Computed values

Within HSE06-D3(BJ)//r2SCAN+rVV10, the reaction Mo(NMe2)4 → MoC8H24N4* (in which the surface's N-Si bond parts; Mo(NMe2)4 = tetrakis(dimethylamido)molybdenum) on amorphous Si3N4 with 4.3 NH2 and 4.3 NH per 100 Å² of surface (1.16 nm² cell) (remark: r2SCAN+rVV10 missed its lab check on barriers; a structure isn't fully relaxed; its edge-sharing tetrahedra may be unusually reactive; one patch of a glass that a learned potential made; the slab has a lower form) is found to have an apparent activation energy relative to the separated reactants of 0.59 eV.